* Si1 Ta2 (space group I4/mcm), free-standing (100) slab, 1.03 nm thick,, thickness 10 atomic layers, two Si-terminated surfaces, T = 300 K, I ∥ [001]: PBEsol + non-self-consistent spin-orbit coupling on rescaled r²SCAN geometries (remark: not checked against measurements) Sharvin conductance per unit width with EF shifted by -0.2 eV 6.53 G₀/nm, Sharvin conductance per unit width with EF shifted by -0.1 eV 6.31 G₀/nm, Sharvin conductance per unit width with EF shifted by +0.1 eV 5.77 G₀/nm, Sharvin conductance per unit width with EF shifted by +0.2 eV 6.09 G₀/nm
* PtAl2 (space group Fm-3m), free-standing 0.21 nm thick (110) film, 1 atomic layer, 300 K, current along [1-10]: r2SCAN (remark: not checked against measurements) Sharvin conductance per unit width with EF shifted by -0.2 eV 2.73 G₀/nm, Sharvin conductance per unit width with EF shifted by -0.1 eV 3.09 G₀/nm, Sharvin conductance per unit width with EF shifted by +0.1 eV 3.74 G₀/nm, Sharvin conductance per unit width with EF shifted by +0.2 eV 4.11 G₀/nm
* N1 Zr1 (space group Fm-3m), free-standing (110) slab, 1.13 nm thick,, 7-monolayer film, J ∥ [001], 300 K: PBEsol on rescaled r²SCAN geometries (remark: not checked against measurements) ballistic-limit G/W 12.1 G₀/nm, ballistic electrical conductance divided by cross-section area 0.835 ×10¹⁵ S/m², ratio of ballistic conductance per cross-sectional area to that of the bulk 0.789, (σ/τ)/(σ/τ)_bulk at equal constant τ 0.545, ratio of majority-spin to total ballistic conductance 51 %
* Mo (space group Im-3m), free-standing 2.9 nm thick (110) film, 13 atomic layers, with 7.1 F atoms/nm² adsorbed in an ordered layer on the top face, 300 K, current along [1-1-1]: r2SCAN (remark: not checked against measurements) ballistic-limit G/W 39.0 G₀/nm, ballistic electrical conductance divided by cross-section area 1.04 ×10¹⁵ S/m², ratio of ballistic conductance per cross-sectional area to that of the bulk 0.867, (σ/τ)/(σ/τ)_bulk at equal constant τ 0.684, G_bal/G_bal,clean along the same crystal direction 0.842
* TiSi2 (space group Fddd), free-standing 0.62 nm thick (010) film, with a the shortest axis and c the longest, 9 atomic layers, both faces Si-terminated and cut 0.72 Å above the next Ti layer, with 4.9 H atoms/nm² adsorbed in an ordered layer on the top face, 300 K, current along [10-1]: PBEsol on rescaled r²SCAN geometries (remark: not checked against measurements) Sharvin conductance per unit width with EF shifted by -0.2 eV 3.26 G₀/nm, Sharvin conductance per unit width with EF shifted by -0.1 eV 2.82 G₀/nm, Sharvin conductance per unit width with EF shifted by +0.1 eV 2.89 G₀/nm, Sharvin conductance per unit width with EF shifted by +0.2 eV 4.03 G₀/nm
* Au (space group Fm-3m), free-standing (111) slab, 0.71 nm thick,, 3 atomic layers thick, top surface covered by an ordered chlorine overlayer at 6.8 atoms nm⁻², T = 300 K, current ∥ [1-21]: r2SCAN (remark: not checked against measurements; the adsorbed atoms are so close that they probably repel and overlap) Sharvin conductance per unit width with EF shifted by -0.2 eV 7.23 G₀/nm, Sharvin conductance per unit width with EF shifted by -0.1 eV 7.42 G₀/nm, Sharvin conductance per unit width with EF shifted by +0.1 eV 6.72 G₀/nm, Sharvin conductance per unit width with EF shifted by +0.2 eV 6.70 G₀/nm
* Si2 Ta1 (space group P6_222), free-standing (0001) slab, 0.66 nm thick,, 3-monolayer film, J ∥ [11-20], 300 K: PBEsol + non-self-consistent spin-orbit coupling on rescaled r²SCAN geometries (remark: not checked against measurements) ballistic-limit G/W 5.75 G₀/nm, ballistic electrical conductance divided by cross-section area 0.681 ×10¹⁵ S/m², ratio of ballistic conductance per cross-sectional area to that of the bulk 1.83, (σ/τ)/(σ/τ)_bulk at equal constant τ 1.52
* Si1 Ti1 (space group Pnma), free-standing (100) slab, 2.93 nm thick,, 36 atomic planes, Ti termination top and bottom, bulk-truncated d12(Ti–Si) = 0.86 Å, 300 K, I ∥ [001]: PBEsol on rescaled r²SCAN geometries (remark: not checked against measurements) Sharvin conductance per unit width with EF shifted by -0.2 eV 9.87 G₀/nm, Sharvin conductance per unit width with EF shifted by -0.1 eV 7.25 G₀/nm, Sharvin conductance per unit width with EF shifted by +0.1 eV 10.6 G₀/nm, Sharvin conductance per unit width with EF shifted by +0.2 eV 12.0 G₀/nm
* TaC (space group Fm-3m), free-standing 0.67 nm thick (100) film, 3 atomic layers, 300 K, current along [001]: PBEsol + non-self-consistent spin-orbit coupling on rescaled r²SCAN geometries (remark: not checked against measurements) ballistic-limit G/W 7.59 G₀/nm, ballistic electrical conductance divided by cross-section area 0.882 ×10¹⁵ S/m², ratio of ballistic conductance per cross-sectional area to that of the bulk 0.931, (σ/τ)/(σ/τ)_bulk at equal constant τ 0.712
* P1 Ta1 (space group I4_1md), free-standing (001) slab, 0.57 nm thick,, 4-atomic-layer asymmetric slab, ordered H adsorption on the Ta-terminated top side at 9 × 10¹⁴ atoms/cm², 300 K, conduction along the low-conductance in-plane <100> axis: RPBE on rescaled r²SCAN geometries (remark: not checked against measurements; the relaxation wasn't fully converged; functionals differ widely on its moments; another spin state competes) ballistic-limit G/W 3.30 G₀/nm, ballistic electrical conductance divided by cross-section area 0.445 ×10¹⁵ S/m², ratio of ballistic conductance per cross-sectional area to that of the bulk 8.83, (σ/τ)/(σ/τ)_bulk at equal constant τ 4.86, G_bal/G_bal,clean along the same crystal direction 0.667
* N1 Ti1 (space group Fm-3m), free-standing (100) slab, 1.06 nm thick,, 5 atomic layers thick, top surface covered by an ordered hydrogen overlayer at 5.6 atoms nm⁻², T = 300 K, current ∥ [011]: r2SCAN (remark: not checked against measurements; the adsorbed layer is unstable against desorbing as molecules) ballistic-limit G/W 15.6 G₀/nm, ballistic electrical conductance divided by cross-section area 1.14 ×10¹⁵ S/m², ratio of ballistic conductance per cross-sectional area to that of the bulk 0.907, (σ/τ)/(σ/τ)_bulk at equal constant τ 0.818, G_bal/G_bal,clean along the same crystal direction 0.891
* Co1 Si1 (space group P2_13), free-standing (100) slab, 1.75 nm thick,, 32 atomic planes, top and bottom Co/Si-terminated and truncated 0.87 Å above the next Co/Si plane, ordered N adatoms on the top face at a coverage of 5.2 nm⁻², 300 K, in-plane transport along the better-conducting <100> axis: PBEsol on rescaled r²SCAN geometries (remark: not checked against measurements; functionals differ widely on its moments) ballistic-limit G/W 4.26 G₀/nm, ballistic electrical conductance divided by cross-section area 0.188 ×10¹⁵ S/m², ratio of ballistic conductance per cross-sectional area to that of the bulk 2.49, (σ/τ)/(σ/τ)_bulk at equal constant τ 1.97, ratio of majority-spin to total ballistic conductance 49 %, G_bal/G_bal,clean along the same crystal direction 0.749
* Ir (space group Fm-3m), free-standing (100) slab, 5.01 nm thick,, 26-monolayer film, J ∥ [011], 300 K: r2SCAN (remark: not checked against measurements) ballistic-limit G/W 107 G₀/nm, ballistic electrical conductance divided by cross-section area 1.66 ×10¹⁵ S/m², ratio of ballistic conductance per cross-sectional area to that of the bulk 0.826, (σ/τ)/(σ/τ)_bulk at equal constant τ 0.717
* Ni1 Si1 (space group Pnma), free-standing (001) slab, 1.11 nm thick,, 16-atomic-layer slab, both surfaces Si-terminated, unrelaxed spacing of 0.59 Å to the subsurface Ni layer, ordered N adlayer (5.9 atoms/nm²) on the top surface, T = 300 K, transport along [010]: r2SCAN (remark: not checked against measurements) ballistic-limit G/W 8.79 G₀/nm, ballistic electrical conductance divided by cross-section area 0.611 ×10¹⁵ S/m², ratio of ballistic conductance per cross-sectional area to that of the bulk 1.08, (σ/τ)/(σ/τ)_bulk at equal constant τ 0.783, G_bal/G_bal,clean along the same crystal direction 1.17
* ZrSi2 (space group Cmcm), free-standing 3.22 nm thick (010) film, 21 atomic layers, both faces Si-terminated and cut 2.14 Å above the next Zr layer, 300 K, current along [001]: PBEsol + non-self-consistent spin-orbit coupling on rescaled r²SCAN geometries (remark: not checked against measurements) ballistic-limit G/W 16.1 G₀/nm, ballistic electrical conductance divided by cross-section area 0.390 ×10¹⁵ S/m², ratio of ballistic conductance per cross-sectional area to that of the bulk 1.04, (σ/τ)/(σ/τ)_bulk at equal constant τ 0.899
* Co (space group P6_3/mmc), free-standing (0001) slab, 1.19 nm thick,, 6 atomic layers thick, top surface covered by an ordered fluorine overlayer at 9.6 atoms nm⁻², T = 300 K, current ∥ [11-20]: r²SCAN on rescaled PBEsol geometries (remark: not checked against measurements) ballistic-limit G/W 12.6 G₀/nm, ballistic electrical conductance divided by cross-section area 0.812 ×10¹⁵ S/m², ratio of ballistic conductance per cross-sectional area to that of the bulk 0.765, (σ/τ)/(σ/τ)_bulk at equal constant τ 0.751, ratio of majority-spin to total ballistic conductance 56 %